Q: What does binary-encounter-Bethe (BEB) theory on G0W0 levels//ωB97X-D3(BJ) give for gaseous BCl(AsH3) (name: (arsine)chloroboron) (remark: not checked against measurements)?
A: The total electron-impact ionization cross section at 10 eV is 0.103 Å², the total electron-impact ionization cross section at 12 eV is 0.703 Å², the total electron-impact ionization cross section at 15 eV is 2.23 Å², the total electron-impact ionization cross section at 20 eV is 5.03 Å², the total electron-impact ionization cross section at 30 eV is 8.57 Å² and the total electron-impact ionization cross section at 50 eV is 10.8 Å².

Task: estimate the r2SCAN result for the nearest metal to an H on metal at an O vacancy holding two H (charge +2) in amorphous In-Ga-Zn-O (In:Ga:Zn = 1:4:1) (remark: such values missed their lab check; a learned potential made the glass; some sites include a lasting rearrangement of the glass).
Answer: size of the quadrupole coupling C_Q of ⁷¹Ga (mean over 7 sites where that is Ga) 20.3 MHz, size of the quadrupole coupling C_Q of ⁷¹Ga (lowest of 7 sites where that is Ga) 16.0 MHz, size of the quadrupole coupling C_Q of ⁷¹Ga (highest of 7 sites where that is Ga) 25.6 MHz and scatter (1σ) of the size of the quadrupole coupling C_Q of ⁷¹Ga (over 7 sites where that is Ga) 3.2 MHz

Q: What does r2SCAN+rVV10 with HSE06 band edges + a polaron self-interaction correction give for P substituting for Te (P_{Te}) in ordered Mg0.75Cd0.25Te (space group P-43m, cubic) (chemically ordered alloy) (remark: a charge may not be stable; such peaks were too low in GaN; this method missed its lab check on levels)?
A: The emission peak if radiative (electron capture at charge 0) is 1.63 eV.

Task: estimate the r2SCAN+rVV10 result for a surface Ta atom (bonded to H and 3 N; level with the adsorbate-free surface's top heavy atom) beside reacted EtOH (split into C2H5O (on Ta) and H (on Ta)) on bare θ-TaN(0001), ending in Ta (surface concentration Γ = 1.12 nm⁻²) (remark: the surface is metastable, as it has a lower form; other products may be lower).
Answer: bond length Ta-H 1.84 Å, shortest bond length Ta-N 2.22 Å and longest bond length Ta-N 2.25 Å

Task: estimate the LAK on r2SCAN geometries result for an O atom (bonded to 2 Ga and 2 Zn at 1.84 to 2.37 Å) in amorphous GaZnO_x (Ga/Zn = 1/2) (defect-free quenched configuration #5) (remark: such values missed their lab check; a learned potential made the glass).
Answer: quadrupole coupling C_Q of ¹⁷O 3.38 MHz

Q: What does RPBE//rev-vdW-DF2 give for the reaction 1/3 [CuI]3(g) + 1/8 Si2H6(g) → Cu(s) + 1/4 SiI4(g) + 3/8 H2(g) (remark: this method missed its lab check, putting depositions too far uphill)?
A: The electronic reaction energy is -0.23 eV, the reaction free energy with each gas at 1 bar (200 °C) is -0.22 eV, the reaction free energy with each gas at 1 bar (300 °C) is -0.22 eV and the reaction free energy with each gas at 1 bar (400 °C) is -0.21 eV.

Task: estimate the DD-r2SCAN result for a Ga monovacancy (V_{Ga}) in zinc-blende gallium(III) antimonide (space group F-43m, cubic) (total spin moment of 2 μB in the -1 charge state and 1 μB in the -2 charge state) (remark: the spin is unsure; depends on the cell's size; such values missed their lab check).
Answer: emission width at 0 K (electron capture at charge -1) 0.07 eV and emission width at 0 K (hole capture at charge -2) 0.05 eV

Task: estimate the rev-vdW-DF2 result for TiBr4/Al-terminated Al3Ti(110) with an H precoverage of 17.1 nm⁻² (surface cell area 1.4 nm²) (remark: this method missed its lab check on clean surfaces; the search may have missed a lower arrangement of the layer).
Answer: adsorption energy (negative if bound) -1.32 eV

Q: What does B3LYP-D4/C-PCM with 12 explicit outer waters give for aqueous-phase [LaBr(H2O)7]2+ (square antiprismatic, singlet) (remark: a species often fell apart among outer waters)?
A: The mean bond length from La to Br is 3.310 Å, the mean bond length from La to water is 2.624 Å, the number of hydrogen bonds donated to the outer waters is 11 and the number of hydrogen bonds accepted from the outer waters is 5.

Task: estimate the optB86b-vdW on r2SCAN geometries result for lanthanum impurity atoms dissolved in niobium(III) nitride (NbN) (space group P-6m2, hexagonal) (chemical-potential range limited by precipitation of the pure elements or by vacancies forming spontaneously, without other compounds as competing phases) (remark: the same calculation in r2SCAN missed its lab check).
Answer: equilibrium activation energy of diffusion by Nb vacancies, from its most stable site (Nb-rich) 5.65 eV and equilibrium activation energy of diffusion by Nb vacancies, from its most stable site (N-rich) 2.98 eV

Task: estimate the LAK ΔSCF on r2SCAN geometries result for an N atom (bonded to 3 Ti at 2.07 to 2.24 Å and 2 Hf at 2.09 to 2.23 Å; 0.0 Å from the defect's centre; 1.5 Å outside the electrode's outer plane that the polarization points towards) at an O vacancy (1.5 Å outside the electrode's outer plane that the polarization points towards) in a stack of orthorhombic Hf0.5Zr0.5O2 between TiN(111) electrodes with 5.6 more O per nm² (remark: atoms' shifts narrowly missed their lab check; one small model of the interface; the oxide has a head-to-head domain wall; includes a wider rearrangement of the stack; atoms move off their sites).
Answer: core-level N 1s binding-energy shift (relative to the same atom without the defect) -0.36 eV

Q: What does HSE06 give for a defect pair of an O monovacancy and Al substituting for Ge (V_{O}–Al_{Ge}) in rutile germanium(IV) oxide (charge 0, spin 1/2, about C2v symmetry, nucleus: Al with 5 O at 1.77 to 1.86 Å, part of the defect, 3.72 Å from the atom with the most spin) (remark: this charge is never the stable one)?
A: The quadrupole coupling eQVzz/h of ²⁷Al is 5.88 MHz, the field-gradient asymmetry η is 0.81, the net spin on the atom (in its Voronoi cell) is 0.035 electrons, the net p spin on the atom (in its PAW sphere) is 0.001 electrons and the net d spin on the atom (in its PAW sphere) is 0.001 electrons.

Q: What does optB88-vdW//rev-vdW-DF2 give for the dissociation of adsorbed RuCl4 into adsorbed RuCl3 and Cl on Cl-precovered Ru(0001) (5.9 Cl atoms per nm²) (surface cell area 1.02 nm²) (remark: the same calculation in rev-vdW-DF2 missed its lab check on clean surfaces' barriers; the barrier may be too high, as the path starts above the reactants' lowest state; only an estimate, as no saddle converged)?
A: The energy of the transition state less that on the clean surface, both relative to the gas is 3.37 eV.

Q: What does r2SCAN give for an O atom (bonded to 1 Ga and 2 Zn; 3.28 Å from the defect) at an O vacancy (charge 0; the missing O was bonded to 1 In and 3 Zn; nearest metals In at 1.8 Å, Zn at 1.9 Å, Zn at 2.1 Å, Zn at 2.7 Å and Zn at 3.7 Å) in amorphous In-Ga-Zn oxide (In:Ga:Zn = 5:1:6) (remark: not checked against measurements; a learned potential made the glass; with the core hole its sign may differ)?
A: The initial-state O 1s binding-energy shift (relative to its element's mean in the defect-free film) is -0.06 eV and the initial-state O 1s binding-energy shift (relative to the same atom without the defect) is 0.23 eV.

Task: estimate the PBEsol ΔSCF on r2SCAN+rVV10 geometries result for a C atom (in C6H17HfN2O; bonded to 3 H and C; one of 2 alike) of the adsorbed product of the step O-Hf(NEtMe)3* + H2O → O-Hf(NEtMe)2(OH)* + HNEtMe (earlier: Hf(NEtMe)4 binds at O-H and loses NEtMe as HNEtMe) on surface-hydroxylated m-ZrO2(-111) (4.5 OH_br/nm²) (surface concentration Γ = 0.75 nm⁻²) (remark: its lab check passed, but had no case like this; the product may have lower forms).
Answer: core-level C 1s binding energy (from the vacuum level of the adsorbate-free surface, calibrated to one measured line) 289.28 eV

Q: What does HSE06 on r2SCAN geometries give for an O atom (bonded to 1 Ga and 3 Zn; 3.01 Å from the defect) at an O vacancy with one H 2.3 Å away (charge -1; as H on metal; the missing O was bonded to 1 Ga and 3 Zn; the metals nearest to the vacant site are Zn at 1.3 Å, Ga at 1.5 Å, Zn at 2.0 Å, Zn at 2.4 Å and Zn at 3.5 Å) in amorphous Ga-Zn oxide (Ga:Zn = 1:5) (remark: such values missed their lab check; a learned potential made the glass; metals trap two of the electrons, and in HSE06 such forms are almost never as stable as charge +1)?
A: The quadrupole coupling C_Q of ¹⁷O is 2.58 MHz.

Q: What does r2SCAN give for Be-doped polar orthorhombic HfO2 (Pca2₁) with Be on 3.12% of cation sites and charge-compensating vacancies on 1.56% of O sites ((111) film, equibiaxial strain -2%, one SQS realization, cell contents Hf31BeO63) (remark: not checked against measurements)?
A: The lattice constant a is 5.204 Å, the lattice constant b is 5.006 Å and the lattice constant c is 5.007 Å.

Q: What does rev-vdW-DF2 give for the band of the N-H stretch of NH bonded to two Si (one mode per cell) at the reacting site after the step N-H* + B2H6 → N-B2H5* + H2 on β-Si3N4(0001) covered with NH2 (6.0 nm⁻²) and NH (6.0 nm⁻²) (cell area 1.5 nm²) (remark: such values missed their lab check in r2SCAN+rVV10; the product may have lower forms)?
A: The harmonic wavenumber is 3407 cm-1.

Task: estimate the rev-vdW-DF2 result for H2* → 2 H* on CO-precovered Ir(111) (7.8 CO/nm²) (surface cell area 1.03 nm²) (remark: DFT didn't follow the whole path).
Answer: H-H distance in the transition state (breaking bond) 0.77 Å, magnitude of the transition state's imaginary frequency (rigid slab) 379 cm-1, net Bader charge on the adsorbate in the transition state 0.03 e and zero-point correction to the forward barrier 0.02 eV

Q: What does RPBE on r2SCAN geometries give for vacancy-mediated Sb diffusion in ruthenium monoaluminide (RuAl) (space group Pm-3m, cubic) (Sb substituting for Ru together with an Ru vacancy as the initial state, whose lowest-energy solute-vacancy complex places Sb on an Al site) (remark: the same calculation in r2SCAN missed its lab check; may not be converged with the cell's size; an upper bound)?
A: The activation energy of diffusion at a fixed vacancy concentration is 2.06 eV.

Q: What does r2SCAN+rVV10 give for the reaction Ge-Ge + HF → Ge-F + H-Ge of one molecule with one Ge-Ge bond in amorphous GeSe network (at one 2.59 Å bond picked for a low transition state, with the attacked Ge bonded to 2 Se and 1 Ge, and the leaving Ge to 3 Se and 1 Ge at angles of 107°, 116° and 122° to the bond, in the product) (remark: a learned potential made the glass)?
A: The distance from the attacked Ge to the leaving Ge is 4.58 Å, the distance from the attacked Ge to the molecule's F is 1.83 Å, the distance from the molecule's F to the transferred H is 2.17 Å and the distance from the leaving Ge to the transferred H is 1.53 Å.

Q: What does harmonic transition-state theory on optB88-vdW//rev-vdW-DF2 give for the reaction Rh(acac)(cod)* → Rh(cyclo[CH2CH2CHCHCH2CHCHCH])(acac)* + H* on Rh(211) precovered with 11.2 B per nm² (1.78 nm² cell, acac: acetylacetonate, cod: 1,5-cyclooctadiene) (remark: the same calculation in rev-vdW-DF2 missed its lab check on clean surfaces' barriers; the barrier may be far too high, as the path may not begin at the reactant's lowest pose; may be too fast, as any rise to the separated fragments isn't counted)?
A: The log10 of the reaction probability per collision from the gas (300 °C) is 0.0.

Q: What does PBE0-D3(BJ)//ωB97X-D3(BJ) give for the reactant complex of the gas-phase oxygen transfer WCp2 + N2O → WOCp2 + N2 (total spin 1) (remark: not checked against measurements; strong spin-orbit coupling is left out)?
A: The enthalpy at 298 K relative to the separated reactants is -8.7 kJ/mol.

Q: What does r2SCAN give for AlAs (F-43m) with S on 1.56% of the As sites (3.4×10²⁰ cm⁻³) (periodic array of neutral dopants, at the undoped r2SCAN lattice, no spin-orbit coupling) (remark: the same calculation in HSE06 missed its lab check)?
A: The Fermi level above the valence band edge is 2.013 eV, the optical effective mass of the electrons is 0.378 m_e and the unscreened plasma energy is 1.12 eV.